First-principles data

Sc5Se4 [I4/m] by r2SCAN+rVV10 -> ρ 4.35 g/cm³, energy above the convex hull of competing phases 139 meV per atom, cohesive energy Ec 5.06 eV per atom, electronic density of states at the Fermi level N(EF) 0.68 per eV per atom
Ga3Os [P4_2/mnm] by r2SCAN+rVV10 -> ρ 9.38 g/cm³, energy above the convex hull of competing phases -113 meV per atom, cohesive energy Ec 4.70 eV per atom
SrNi3 [R-3m] by r²SCAN -> ρ 7.11 g/cm³, energy above the convex hull of competing phases 77 meV per atom, cohesive energy Ec 3.89 eV per atom, electronic density of states at the Fermi level N(EF) 0.74 per eV per atom
Zr5Sb3O [P63/mcm] by r²SCAN -> ρ 7.87 g/cm³, energy above the convex hull of competing phases 83 meV per atom, cohesive energy Ec 5.55 eV per atom, electronic density of states at the Fermi level N(EF) 0.41 per eV per atom
AlLa2Sb4 [P-4m2] by r2SCAN+rVV10 -> ρ 6.40 g/cm³, energy above the convex hull of competing phases 31 meV per atom, cohesive energy Ec 4.26 eV per atom, electronic density of states at the Fermi level N(EF) 0.26 per eV per atom
ordered ZnSe0.25S0.75 [P-43m] by r²SCAN -> ρ 4.46 g/cm³, energy above the convex hull of competing phases 8 meV per atom, cohesive energy Ec 3.10 eV per atom
Ti2GeO6 [P321], non-spin-polarized by r²SCAN -> ρ 4.90 g/cm³, cohesive energy Ec 6.16 eV per atom
In3Zr7N2 [Cmmm] by r²SCAN -> ρ 7.33 g/cm³, energy above the convex hull of competing phases 72 meV per atom, cohesive energy Ec 5.60 eV per atom, electronic density of states at the Fermi level N(EF) 0.52 per eV per atom
Bi2SrO4 [C2/m] by r2SCAN+rVV10 -> ρ 7.61 g/cm³, energy above the convex hull of competing phases -24 meV per atom, cohesive energy Ec 4.54 eV per atom [measured: density 7.392 g/cm³ (from XRD lattice parameters)]
Ga3RuY3 [Cmcm] by r²SCAN -> ρ 6.45 g/cm³, energy above the convex hull of competing phases 33 meV per atom, cohesive energy Ec 4.55 eV per atom, electronic density of states at the Fermi level N(EF) 0.52 per eV per atom
V2In2O7 [Pnma] by r2SCAN+U -> ρ 6.15 g/cm³, energy above the convex hull of competing phases 45 meV per atom
AlPt3Fe2 [P4/mmm] by r²SCAN -> ρ 14.28 g/cm³, energy above the convex hull of competing phases 14 meV per atom, cohesive energy Ec 5.58 eV per atom, electronic density of states at the Fermi level N(EF) 0.41 per eV per atom